Computed values

Task: estimate the ωB97M-V//PBE0-D3(BJ) result for the gas-phase reaction MoF5(OMe) → MoF5 + OMe (remark: not checked against measurements; unsure, as CCSD(T) disagrees).
Answer: bond-breaking enthalpy at 298 K 240.5 kJ/mol, ΔGr at 298 K and 1 bar 187 kJ/mol, ΔGr at 500 K and 1 bar 149 kJ/mol and ΔGr at 700 K and 1 bar 113 kJ/mol

Task: estimate the PBE0-D3(BJ) result for the gas-phase reaction SiF3(StBu) → SiF3 + StBu (remark: not checked against measurements).
Answer: bond-breaking enthalpy at 298 K 383.5 kJ/mol and ΔS_rxn at 298 K and 1 bar 178 J/(mol K)

Q: What does ωB97M(2)//PBE0-D3(BJ) give for the gas-phase reaction WF5(OMe) → WF5 + OMe (remark: not checked against measurements)?
A: The bond-breaking enthalpy at 298 K is 383.7 kJ/mol.

Q: What does ωB97M(2)//PBE0-D3(BJ) give for the gas-phase reaction Ga(OMe) → Ga + OMe (remark: not checked against measurements)?
A: The bond-breaking enthalpy at 298 K is 400.2 kJ/mol.